Crystal  Space group  Case  Functional  Conduction band minimum below the vacuum level [eV]
Ba4Ti3O10  Fmm2  (120) surface, ending in half a plane of O over BaO, Ti, half a plane of O, BaO, 2 O, Ti, half a plane of O and BaO, from the bulk band edges  hybrid DFT (HSE06)  2.12